Simulation summary

Within hybrid DFT (HSE06), RbRuF6(11-20) surface [#166] (3.9 Å thick film) is found to have a computed band gap of 3.85 eV.